First-principles data

[PET-OMAD-S (machine-learned potential)] ordered Al0.5Ga1.5O3 in Cm, (010) biaxial strain, ε = +1%: E(ε) − E(0) = 2.354 meV per atom, mean in-plane stress (negative in compression) = 3.648 GPa
[PET-MAD-S 1.6+D3(BJ) (machine-learned potential)] Zn2PBr in R3m, +2% biaxial strain in the (0001) plane: E(ε) − E(0) = 7.505 meV per atom, mean in-plane stress (negative in compression) = 2.548 GPa
[LAK] alpha-quartz SiO2 in P3221, -0.5% biaxial strain in the (0001) plane: E(ε) − E(0) = 0.467 meV per atom, mean in-plane stress (negative in compression) = -0.504 GPa
[PET-OMat-S (machine-learned potential)] L1₁-ordered CuPt, uniaxial strain ∥ [0001]: +2%: E(ε) − E(0) = 3.807 meV per atom, stress along the uniaxial loading direction (positive for tension) = 4.413 GPa
[PBEsol] rhombohedral GaLaO3, (0001) biaxial strain, ε = +0.75%: E(ε) − E(0) = 1.365 meV per atom, mean in-plane stress (negative in compression) = 2.735 GPa
[PBE] ordered Sn0.5Ge0.5Te in C2/m, (100) biaxial strain, ε = -0.75%: E(ε) − E(0) = 0.663 meV per atom, mean in-plane stress (negative in compression) = -0.481 GPa
[PET-MAD-S 1.6 (machine-learned potential)] TlSr2AsI2 in P-6m2, (0001) biaxial strain, ε = +1.5%: E(ε) − E(0) = 2.325 meV per atom, mean in-plane stress (negative in compression) = 0.607 GPa
[PBE] rhombohedral CsGeCl3, uniaxial strain ∥ [1-100]: -0.75%: E(ε) − E(0) = 0.113 meV per atom, stress along the uniaxial loading direction (positive for tension) = -0.098 GPa
[PET-MAD-S 1.6 (machine-learned potential)] ordered Cd0.5Zn0.5Te in P3m1, uniaxial strain ∥ [11-20]: -1.5%: E(ε) − E(0) = 1.046 meV per atom, stress along the uniaxial loading direction (positive for tension) = -0.709 GPa
[revTPSS] Al2ScN3 in P3m1, (0001) biaxial strain, ε = +2%: E(ε) − E(0) = 10.05 meV per atom, mean in-plane stress (negative in compression) = 6.917 GPa
[PBEsol] SnSi5 in P2_1/m, (001) biaxial strain, ε = -1%: E(ε) − E(0) = 2.375 meV per atom, mean in-plane stress (negative in compression) = -1.681 GPa
[PBE] zinc-blende CdTe, (110) biaxial strain, ε = +1%: E(ε) − E(0) = 0.729 meV per atom, mean in-plane stress (negative in compression) = 0.619 GPa
[rigid-ion Morse (force field)] SnSiO4 in Cmmm, +0.8% biaxial strain in the (100) plane: E(ε) − E(0) = 1.630 meV per atom, mean in-plane stress (negative in compression) = 3.208 GPa
[PET-OMat-S (machine-learned potential)] magnesite (MgCO3), uniaxial strain ∥ [11-20]: +2.4%: E(ε) − E(0) = 3.510 meV per atom, stress along the uniaxial loading direction (positive for tension) = 4.649 GPa
[SevenNet-0+D3(BJ) (machine-learned potential)] reidite (ZrSiO4) in I4_1/a, (001) plane strained biaxially by +1%, remaining dimensions unchanged: E(ε) − E(0) = 3.390 meV per atom, mean in-plane stress (negative in compression) = 5.359 GPa
[SevenNet-l3i5 (machine-learned potential)] ZnHfO3 in R3c, -2% biaxial strain in the (11-20) plane: E(ε) − E(0) = 7.678 meV per atom, mean in-plane stress (negative in compression) = -5.262 GPa
[MACE-MPA-0+D3(BJ) (machine-learned potential)] ordered In0.25Ga0.75BO3 in R32, (0001) biaxial strain, ε = -2.4%: E(ε) − E(0) = 17.34 meV per atom, mean in-plane stress (negative in compression) = -12.45 GPa
[PBEsol] ZnInAlO4 in Imma, -1.5% uniaxial strain along [010]: E(ε) − E(0) = 1.564 meV per atom, stress along the uniaxial loading direction (positive for tension) = -3.043 GPa
[PET-OMat-S (machine-learned potential)] GaScO3 in C2/m, sheared by +3.38% between the [001] and [010] axes: E(ε) − E(0) = 2.446 meV per atom, shear component of the stress tensor = 1.894 GPa
[PET-OMat-S (machine-learned potential)] PbSnGe2 in Pmn2_1, (001) biaxial strain, ε = -2%: E(ε) − E(0) = 4.758 meV per atom, mean in-plane stress (negative in compression) = -1.224 GPa
[r2SCAN] ordered MgSn0.5Si0.5O3 in R3, (0001) biaxial strain, ε = -1.5%: E(ε) − E(0) = 7.048 meV per atom, mean in-plane stress (negative in compression) = -7.580 GPa
[PBE] Hf2PbBaO6 in P4/mmm, (001) biaxial strain, ε = -1.6%: E(ε) − E(0) = 8.590 meV per atom, mean in-plane stress (negative in compression) = -6.077 GPa
[r2SCAN] SnTi2Pb3O9 in P4mm, (001) plane strained biaxially by -2.4%, remaining dimensions unchanged: E(ε) − E(0) = 20.05 meV per atom, mean in-plane stress (negative in compression) = -10.43 GPa
[CHGNet 0.3.0 (machine-learned potential)] ZrPbO3 in P4mm, (100) biaxial strain, ε = +1.5%: E(ε) − E(0) = 3.666 meV per atom, mean in-plane stress (negative in compression) = 2.425 GPa